[HSE06 ΔSCF on r2SCAN+rVV10 geometries] dried amorphous SiO2 substrate with exposed, strained silicon sites and 1.4 × 10¹⁴ free OH groups per cm², C atom (in C4H10Al; bonded to 3 H and C; one of 2 alike) of reacted AlEt3 (split into C4H10Al (on O) and C2H5 (on Si)), areal coverage of 0.69 per square nanometer (remark: not checked against measurements; one small patch, and a learned potential made the glass; the surface is metastable, as it has a lower form; other products may be lower): ΔEB(C 1s) relative to C bound to 3 H and C in the free Al(C2H5)3 molecule = -0.24 eV